Simulation summary

HSE06 gives barium silver phosphide (Ba₂AgP) (R3̄m, no. 166) an electron effective mass m* of 0.33 m_0.
PBEsol predicts that Al₂AsSbO₈ (Cmmm, no. 65) has an electron effective mass m* of 0.28 m_0.